1. Sc-doped GaN in the planar-constrained layered hexagonal phase (50% overall cation substitution, dopants only in every other (0001) plane), Ga24Sc24N48 supercell, cell shape and volume relaxed to zero stress: r2SCAN meta-GGA unit-cell edge length a 3.546 Å, c-axis lattice parameter 4.487 Å
2. a-In–Ga–Zn–O with cation ratio In:Ga:Zn = 3:2:1, O atom (bonded to 2 In and 2 Ga; 3.96 Å from the defect) at an O vacancy (charge 0; the missing O was bonded to 3 In and 1 Ga; nearest metals Ga at 1.4 Å, In at 1.8 Å, In at 2.3 Å, In at 2.9 Å and Ga at 3.7 Å): r2SCAN meta-GGA (remark: such values missed their lab check; a learned potential made the glass; the structure isn't a minimum in HSE06) electric quadrupole coupling constant C_Q of the O-17 nucleus 2.99 MHz, asymmetry parameter η of the electric field gradient tensor 0.65